DFT results

1. CdTlSb, slab model of the (010) surface, ca. 10 Å thick, outermost thallium exchanged for indium: HISS+SOC electron affinity 3.93 eV
2. orthorhombic WMo$_3$O$_8$F$_8$ (Imm2, No. 44): r2SCAN+rVV10 (remark: doubtful) hole mass (harmonic mean over directions) 1.742 m_e
3. trigonal Hf$_3$S$_2$SeTe$_3$ (P31m, No. 157), nanosheet, thickness of 3 layers: optB88-vdW (remark: doubtful) ionization potential 4.86 eV
4. tetragonal BaH$_5$O$_3$Br (P4/nmm, No. 129), S-on-Br substitution, 1 of 4 replaced: r2SCAN+D4 substitution energy 2.93 eV
5. L12 Mn$_3$Sb, (111) slab, d$_{slab}$ = 6.5 Å: rev-vdW-DF2 magnetic moment 2.26 μB/atom
6. monoclinic Y$_3$Se$_2$S$_2$ (C2/m, No. 12), (001) slab, d$_{slab}$ = 13.6 Å: MACE-MPA-0 (machine-learned potential) surface energy 0.48 J/m2
7. hexagonal Ti$_6$BSb$_2$ (P$\bar{6}$2m, No. 189): r2SCAN volume 16.7 Å³/atom
8. monoclinic CrSc$_2$C$_2$ (C2/m, No. 12): MACE-MPA-0 (machine-learned potential) formation energy -0.43 eV/atom
9. monoclinic AlAg$_6$Mg$_5$ (C2/m, No. 12), neutral antisite Mg on the Ag sublattice (next to 6 Ag, 2 Al and 6 Mg), 24-atom simulation cell: HSE06 density of states within about 0.4 eV of the Fermi level 0.239 states/eV per atom
10. cubic CoRhV$_6$ (Pm$\bar{3}$, No. 200), Ir-on-Co substitution, 1 of 4 replaced: PET-OMat-S (machine-learned potential) substitution energy -1.32 eV
11. trigonal S (P3$_2$21, No. 154), substitutional Cd (site 1 of 2), Cd doping level: 3.7%: GW (G₀W₀@PBEsol) calculated widest gap near the Fermi level 2.440 eV, calculated gap between filled and empty levels 2.440 eV [experiment: undoped S (Fddd): band gap = 2.6 eV (300 K)]
12. ThSi2-type YSi$_2$ (I4$_1$/amd, No. 141), Pb-on-Si substitution, 1 of 20 replaced: r2SCAN substitution energy 1.53 eV